Computed values

We ran r2SCAN on an O atom (bonded to 1 In, 1 Ga and 1 Zn; 3.67 Å from the defect) at an O vacancy with one H 2.3 Å away (charge -1; as H on metal; the missing O was bonded to 2 In and 1 Ga; the metals nearest to the vacant site are Ga at 1.4 Å, In at 1.8 Å, In at 2.2 Å, Ga at 3.3 Å and Zn at 3.5 Å) in amorphous InGaZnO4 (cooled at 3 K/ps) (remark: such values missed their lab check; a learned potential made the glass; metals trap two of the electrons, and in HSE06 such forms are almost never as stable as charge +1) and found that its oxygen-17 quadrupolar coupling C_Q is 5.66 MHz and its EFG asymmetry parameter η is 0.52. When Si/Ti-terminated TiSi(210) with one Ti atom 0.8 Å below the surface replaced by As (axes b < c < a, As relaxes off the site) is calculated with rev-vdW-DF2 (remark: this method missed its lab check on pure metals), the formation energy of substitutional As at the Ti site relative to AsH$_3$(g) − 3/2 H$_2$(g) and Ti(s) is 1.52 eV and the ΔE$_{seg}$ (this site minus the equivalent site at 5.1 Å depth) is -1.52 eV. When the reaction Ni(CH2CHCH2)2* → Ni(CH2CHCH2)(CH2CHCH)* + H* on Al/Ni-terminated NiAl(110) precovered with 22.4 Ni per nm² (0.94 nm² cell) is calculated with optB88-vdW//rev-vdW-DF2 (remark: the same calculation in rev-vdW-DF2 missed its lab check on clean surfaces' barriers; the surface itself rearranges; the layer rearranges into a higher form than its reference, and a lower one may exist; an adsorbed state may be short-lived), the intrinsic activation energy of the surface step, from the adsorbed reactant is 0.99 eV. When vanadium (V, which isn't a vacancy) on Si's site in HfSiO4 (I41/amd) is calculated with r2SCAN, the distance between V and its nearest neighbor O in the -2 charge state is 1.90 Å and the vanadium displacement from the lattice site in the -2 charge state is 0.00 Å. We ran r²SCAN+rVV10 on a shorted KNbO$_3$-based FeCAP (P4mm phase, (001) orientation) with V(001) electrodes (16 cation planes thick, ending in NbO2 below and KO above, bcc V strained to fit the film, abrupt single-domain model, polarized away from the top interface, reached by spontaneous reversal from the opposite polarity, at the interface that the polarization points away from) (remark: not checked against measurements; the electrode is strained by up to 5.8%) and found that its 2D density of O(film)···V(electrode) close contacts is 6.3 per nm², its shortest contact distance between film O and electrode V atoms is 1.75 Å, its avg. contact length, film O to electrode V is 1.75 Å, its 2D density of K(film)···V(electrode) close contacts is 31.7 per nm², its shortest contact distance between film K and electrode V atoms is 2.75 Å and its avg. contact length, film K to electrode V is 3.41 Å. When a Zn atom (bonded to 4 O; 2.48 Å from the defect) at interstitial H (charge -1; as H on metal; nearest metals Zn at 1.8 Å, Zn at 1.8 Å, Zn at 2.5 Å, Zn at 2.7 Å and In at 3.0 Å) in a-InGaZnO (In:Ga:Zn = 1:1:2) is calculated with HSE06 on r²SCAN geometries (remark: such values missed their lab check; a learned potential made the glass; usually not the lowest form at this charge), the C_Q (e²qQ/h) of ⁶⁷Zn is -22.6 MHz. We ran r²SCAN+rVV10 on a surface O atom (bonded to H and Zr, and to Si of the adsorbate; 0.1 Å above the adsorbate-free surface's top heavy atom) beside intact adsorbed SiH2I2 on hydroxylated m-ZrO$_2$($\bar{1}$11) at a bridging OH coverage of 4.5 nm⁻² (coverage 0.75 per nm²) (remark: at best metastable, as a reacted form is lower; a bond of the surface opens) and found that its d(O–H) is 0.97 Å, its d(O–Zr) is 2.21 Å and its O–Si bond length to the adsorbate is 1.78 Å. We ran PBEsol on HSE06 geometries on the H interstitial ($\mathrm{H_{i}}$) in zircon (ZrSiO$_4$) (charge 0, spin 1/2, about C1 symmetry, nucleus: Zr with 8 O at 2.16 to 2.34 Å and 1 H at 2.53 Å, with the most spin) (remark: hardly checked against measurements for such a metal; this charge is never the stable one; the orbital term is left out, and may be large; the isotropic part lacks core polarization) and found that its ⁹¹Zr anisotropic hyperfine coupling constant b (A∥ = a + 2b) is 19.6 MHz.